Calculated properties

| crystal | system | method | remark | isotropic ¹H hyperfine coupling [MHz] | principal ¹H hyperfine value (smallest in size) [MHz] | principal ¹H hyperfine value (middle in size) [MHz] | principal ¹H hyperfine value (largest in size) [MHz] |
|---|---|---|---|---|---|---|---|
| amorphous InGaZnO4 | H atom (neighbours Zn at 1.67 Å (which has 3 O), Zn at 1.70 Å (3 O); nearest O at 2.47 and 2.49 Å) at an O vacancy holding one H (charge 0; as H on metal; the missing O was bonded to 2 Ga and 2 Zn; nearest metals Zn at 1.7 Å, Zn at 2.0 Å, Ga at 2.2 Å, Ga at 2.4 Å and Zn at 3.4 Å) | HSE06 on r2SCAN geometries | not checked against measurements; a learned potential made the glass; this form is never the stable one in HSE06 | 9.3 | 7.9 | 8.6 | 11.4 |
| amorphous oxide of Ga and Zn in the atomic ratio 1:2 | H atom (neighbours Ga at 1.65 Å (which has 3 O), Zn at 1.94 Å (3 O); nearest O at 2.70 and 2.75 Å) at an O vacancy holding one H (charge 0; as H on metal; the missing O was bonded to 1 Ga and 3 Zn; nearest metals Zn at 1.7 Å, Zn at 2.0 Å, Zn at 2.1 Å, Ga at 2.2 Å and Zn at 3.3 Å) | HSE06 on r2SCAN geometries | not checked against measurements; a learned potential made the glass; this form is never the stable one in HSE06 | 80 | 69.0 | 70.0 | 101 |